1. CaCu2SiSe4 (space group I-42m): MACE-MPA-0 (machine-learned potential) frequency of the lowest Γ-point optical mode (negative values denote imaginary frequencies) 38.31 1/cm
2. La6As3P (space group Cm), +1% uniaxial strain along [100]: BEEF-vdW volume 33.6 Å³/atom
3. SrAlO3 (space group Pm-3m), +1.5% shear, axes [110] and [001]: DFT (PBEsol) (remark: without LO-TO splitting) maximum zone-center phonon frequency (no LO-TO splitting) 636 1/cm
4. LiSn2Br5 (space group P1): GW (G0W0 from r2SCAN) theoretical minimum direct band gap 3.186 eV
5. MgAuPd2 (space group P4/mmm): hybrid DFT (HSE06) bulk elastic modulus 132 GPa
6. MgZnSe2 (space group R3m): PET-OMat-S (machine-learned potential) frequency of the lowest Γ-point optical mode (negative values denote imaginary frequencies) 53.16 1/cm, average κL at room temperature 11.36 W m⁻¹ K⁻¹, κph(300 K) perpendicular to the c axis 11.71 W m⁻¹ K⁻¹, c-axis phonon thermal conductivity κph at room temperature 10.65 W m⁻¹ K⁻¹, average lattice thermal conductivity of the isotopically pure crystal at room temperature 11.98 W m⁻¹ K⁻¹
7. NiAs-type SnCu (space group P63/mmc): DFT-LDA formation energy -0.01 eV/atom
8. RuAsP (space group Pmn2_1): DFT (r2SCAN) unit-cell parameter a 2.947 Å, cell parameter along the b axis 5.282 Å, c-axis length 6.047 Å, crystallographic density Dx 7.301 g/cm³, mean nearest-neighbor separation 2.352 Å, shortest Ru–X distance (X in the first shell) 2.346 Å; vs experimental value: RuAsP (loellingite, Pnnm): density = 7.41 g/cm³ (298 K)
9. BaAl2SiSe6 (space group P1), biaxially strained by +1.2% in the (010) plane: hybrid DFT (HSE06) maximum first-shell bond length around barium 3.997 Å, lattice strain Δd/d0 of the (010) planes -0.648 %
10. Sr3Ca3Pt3Ag2Au (space group C2), +2.4% biaxial strain in the (100) plane, other dimensions held: PET-OMat-S (machine-learned potential) (remark: without LO-TO splitting) maximum zone-center phonon frequency (no LO-TO splitting) 165 1/cm
11. Ba2GaNbO6 (space group Fm-3m): mBEEF (remark: doubtful) conduction-band effective mass 1.81 m₀
12. SrSnHgO2Cl2 (space group Cm): DFT (PBEsol) (remark: doubtful) c-axis length 7.735 Å, average Sr-site bond length (3 nearest neighbors) 2.523 Å
13. NbMoSeTe3 (space group P3m1), biaxially strained by +1.5% in the (0001) plane: rVV10 (remark: without LO-TO splitting) maximum zone-center phonon frequency (no LO-TO splitting) 257 1/cm
14. Sc3Sb2Se (space group Immm), -1.2% strain applied along the [100] axis: PET-OMAD-S (machine-learned potential) strain energy 0.863 meV atom⁻¹, uniaxial stress (tension positive) -0.989 GPa
15. ScNbO4 (space group I4_1/a): DFT (PBEsol) (remark: without LO-TO splitting) maximum zone-center phonon frequency (no LO-TO splitting) 776 1/cm
16. Cu2B2STe3 (space group C2): DFT (PBEsol) (remark: doubtful) average ε∞ 11.88, long-wavelength refractive index n∞ averaged over polarisation directions 3.447